DFT results

formula	space group	system	functional	remark	result	experiment
In$_4$NAs$_3$	P3m1, No. 156	at 6 GPa	DFT (r2SCAN)	-	lowest optical phonon at the zone centre (negative if imaginary) 25.17 cm⁻¹	-
W-Ru-Pt-Ni compound W$_2$RuPt$_3$Ni$_2$	Fmmm, No. 69	-	DFT (PBEsol)	doubtful: the cell and its end members may not have kept one structure	energy of mixing from WRu2Ni and WPt2Ni in the P4/mmm structure -34.70 meV/atom	-
HfNb3	Fm-3m	-	vdW-DF-cx	-	volume 18.4 Å³ per atom	-
Rb$_2$P$_5$N	Fmmm, No. 69	-	PET-OMat-S+D3(BJ) (machine-learned potential)	doubtful: the cell and its end members may not have kept one structure	energy of mixing from RbN3 and RbP3 in the I4/mcm structure 28.48 meV/atom	-
tantalum gallium boride TaGaB	P2$_1$/m, No. 11	-	DFT (PBEsol)	doubtful: it relaxed to a cell whose proportions differ from the given one's by over 8%	density of states within about 0.4 eV of the Fermi level 0.359 states/eV per atom; highest zone-centre vibration of the computed cell 856.3 cm⁻¹	-
B19 MoRh	-	-	r2SCAN+rVV10	-	theoretical band gap 0.00 eV	MoRh (phase not stated): band gap 0 eV (a metal, no gap)
titanium vanadium germanide TiVGe	P4/nmm, No. 129	-	DFT (PBEsol)	-	density of states within about 0.4 eV of the Fermi level 0.602 states/eV per atom	-
Cs2AgIrCl6	P-3m1, trigonal	-	DFT (r2SCAN)	-	theoretical band gap 2.18 eV	-
nickel platinum fluoride NiPtF$_6$	R$\bar{3}$, No. 148	-0.75% biaxial strain in the (10-10) plane	B1WC	-	magnetic moment 0.25 μB per atom	unstrained NiPtF6 (LiSbF6 type, R-3): saturation moment per atom 0.136 μB (4.2 K, magnetization vs 1/H)
W-Ru-Ni compound WRuNi$_2$	I4/mmm, No. 139	-	SOGGA	-	volume 12.3 Å³ per atom	-
CdSbP	C2, No. 5	-	DFT (PBEsol)	without LO-TO splitting	highest zone-center phonon 416 cm⁻¹	-
Sc-Ni compound Sc$_3$Ni	Immm, No. 71	-	DFT (r2SCAN)	-	theoretical band gap 0.00 eV	-
silver lithium magnesium oxide AgLiMgO$_2$	C2/m, No. 12	-	hybrid DFT (HSE06)	-	density 5.152 g/cm³; mean distance to the nearest neighbour 2.057 Å; lattice constant a 11.20 Å; lattice constant b 3.403 Å; lattice constant c 8.026 Å; β of the conventional cell 133.8 °	-
MgAg2SnSe4	I-4	-	hybrid DFT (HSE06)	doubtful: it includes the strain energy of another functional's geometry	formation energy -0.60 eV per atom	-
copper bismuth telluride Cu$_3$BiTe$_4$	I4/mmm, No. 139	-	DFT (r2SCAN)	-	theoretical band gap 0.00 eV	-
TiZr	Pmma	-	PET-OMat-S (machine-learned potential)	-	volume 20.3 Å³ per atom	-
ordered Sc$_{0.8}$Al$_{0.2}$N	Immm, No. 71	-	DFT (r2SCAN)	-	volume 10.9 Å³ per atom	-
La-Cu-Ga compound LaCuGa	Imm2, No. 44	on the lattice of LaPdGa	DFT (r2SCAN)	-	phonon-limited resistivity at 300 K 66.8 μΩ cm	-
VW3	Fm-3m	-	r2SCAN+D3(BJ)	-	density of states within about 0.2 eV of the Fermi level 0.387 states/eV per atom; mean Fermi velocity 7.329 10⁵ m/s; Drude plasma energy (mean over directions) 6.978 eV; resistivity times mean free path, ρλ (mean over directions) 9.136 10⁻¹⁶ Ω m²	-
LiAg3HfSe4	P-43m	-	r2SCAN+SOC	-	theoretical band gap 1.62 eV	-
Mo-Ir compound MoIr$_3$	P6$_3$/mmc, No. 194	+1.5% biaxial strain in the (0001) plane, other dimensions held	DFT (LDA)	-	density of states within about 0.2 eV of the Fermi level 0.584 states/eV per atom	-
LiCeS2	R-3m	-	DFT (PBEsol)	-	volume 20.9 Å³ per atom	-
HgZn3SeTe3	Amm2	-	MACE-MPA-0 (machine-learned potential)	-	bulk modulus 43 GPa	-
rubidium zinc gold sulfide RbZnAuS$_2$	Cmme, No. 67	-	DFT (PBEsol)	-	lowest optical phonon at the zone centre (negative if imaginary) 39.35 cm⁻¹; mean electronic relative permittivity 5.677; long-wavelength refractive index (mean over directions) 2.383	-
zinc-blende Si$_{0.5}$Ge$_{0.5}$	-	+2.25% uniaxial strain along [110], other dimensions held	hybrid DFT (HSE06)	-	theoretical band gap 0.96 eV	Si0.5Ge0.5 (alloy, amorphous): optical gap 1.45 eV (film, hydrogenated a-Si,Ge:H, about 50 at.% Ge, glow discharge, Tauc plot)
magnesium vanadium nitride MgVN$_2$	R$\bar{3}$m, No. 166	-	PET-OMAD-S (machine-learned potential)	without LO-TO splitting	highest zone-center phonon 729 cm⁻¹	-
PbBrI	R$\bar{3}$m, No. 166	+1% biaxial strain in the (0001) plane	HSE06+D3	-	theoretical band gap 2.86 eV	-
In$_2$AlP$_2$As	P3m1, No. 156	-	GFN1-xTB (tight binding)	-	shear modulus (Hill average) 21.56 GPa; Young's modulus (Hill average) 58.16 GPa; elastic constant C11 101.2 GPa; elastic constant C12 53.36 GPa; elastic constant C13 44.16 GPa; elastic constant C33 93.60 GPa	-
Ba-Ir-Ga compound BaIrGa$_2$	R$\bar{3}$m, No. 166	-	PET-OMat-S (machine-learned potential)	-	shear modulus (Hill average) 23.59 GPa; Young's modulus (Hill average) 62.81 GPa; elastic constant C11 132.5 GPa; elastic constant C12 71.59 GPa; elastic constant C13 24.26 GPa; elastic constant C33 85.57 GPa	-
aluminium niobate	Pnc2, No. 30	+2.4% uniaxial strain along [100]	DFT (r2SCAN)	-	lowest optical phonon at the zone centre (negative if imaginary) 148.7 cm⁻¹	-
VWS3Se	P3m1, trigonal	-	DFT (LDA)	-	formation energy -0.95 eV per atom	-
strontium magnesium oxide SrMgO$_4$	C2, No. 5	-	r2SCAN+D3(BJ)-ATM	-	theoretical band gap 3.49 eV	-